{"compound": "SnPtS4", "space_group": "#10", "method": "DFT-LDA", "hole eff. mass (directional harmonic avg.) [m₀]": 0.465}
{"compound": "ordered Ga0.5Al0.5Sb", "space_group": "#26", "method": "DFT (PBEsol)", "hole eff. mass (directional harmonic avg.) [m₀]": 0.116}